Simulation summary

## stannite-type Cu₂ZnGeS₄, N_S
r²SCAN with HSE06 band edges results
N_unpaired (q = 0): 1
N_unpaired (q = -1): 0.00

## GaNbO4 (C2/m), Cl on O's site, site 4i at 0.14 0 0.02
r²SCAN with HSE06 band edges results
remark: further charges may be stable
N_unpaired (q = +1): 0.00
N_unpaired (q = 0): 1